DFT results

| Crystal | Space group | Case | Theory | Remark | Result |
|---|---|---|---|---|---|
| FrK2As | Fm-3m | - | mBEEF | doubtful | directionally averaged hole effective mass (harmonic mean) 0.496 m_0 |
| Pb₄S₂SeTe | #166 | - | r2SCAN meta-GGA | doubtful | directionally averaged hole effective mass (harmonic mean) 0.141 m_0 |
| ordered MoSe₀.₅Te₁.₅ | #8 | two-dimensional structure, thickness 1 layer | rVV10 | - | directionally averaged hole effective mass (harmonic mean) 0.743 m_0 |
| Cs₃H₄KS₂Se₂ | #1 | - | AM05 | - | directionally averaged hole effective mass (harmonic mean) 1.076 m_0 |
| Cu₄Hg₂S₅Si₂Te₃ | #6 | - | r2SCAN meta-GGA | doubtful: the gap is so narrow that the bands may be inverted | directionally averaged hole effective mass (harmonic mean) 0.416 m_0 |
| Al₃B₅N₅P₃ | #8 | two-dimensional structure, 2-layer slab | HSE06+D3(BJ) | - | directionally averaged hole effective mass (harmonic mean) 0.308 m_0 |
| BaS₂Sr₂Te | #9 | - | r2SCAN meta-GGA | - | directionally averaged hole effective mass (harmonic mean) 0.557 m_0; G_Hill 25.60 GPa; aggregate Young's modulus Y (VRH) 63.68 GPa; formation energy referenced to the C2/c phases of BaSr₂S₃ and BaSr₂Te₃ 48.48 meV/atom; νH 0.244; longitudinal wave velocity of the polycrystalline aggregate 4.222 km s⁻¹ |
| Cu2O3 | Fdd2 | - | r2SCAN+D3(BJ) | doubtful: it relaxed to a cell whose proportions differ from the given one's by over 8% | directionally averaged hole effective mass (harmonic mean) 6.607 m_0 |
| Ca₂Cl₃Cs₂FH₂ | #69 | - | r2SCAN meta-GGA | - | directionally averaged hole effective mass (harmonic mean) 1.110 m_0; G_Hill 18.50 GPa; aggregate Young's modulus Y (VRH) 45.97 GPa; νH 0.243; longitudinal wave velocity of the polycrystalline aggregate 4.199 km s⁻¹; vt (polycrystal) 2.448 km s⁻¹ |
| La₂LuO₆Sc | #156 | - | DFT (PBEsol) | doubtful | directionally averaged hole effective mass (harmonic mean) 2.385 m_0 |
| SSe₂SiSn₂Te | #8 | - | HLE17 | - | directionally averaged hole effective mass (harmonic mean) 0.387 m_0 |
| CdSnGe2O6 | C2/c | - | SG4 | - | directionally averaged hole effective mass (harmonic mean) 1.636 m_0 |